## orthorhombic InAlGa2Sb4 (Pmm2)
PBE results
remark: doubtful
elastic Debye temperature: 228.0 K

## SnPbGe2Se4 (P4/mmm)
r2SCAN results
elastic Debye temperature: 267.7 K